First-principles data

We ran r²SCAN-D4//ωB97X-D3(BJ) on the gas-phase dissociative electron attachment e⁻ + CHF=CH → CHFC⁻ + H (parent molecule: 2-fluorovinyl radical) (remark: not checked against measurements) and found that its thermochemical threshold at 0 K is 2.36 eV.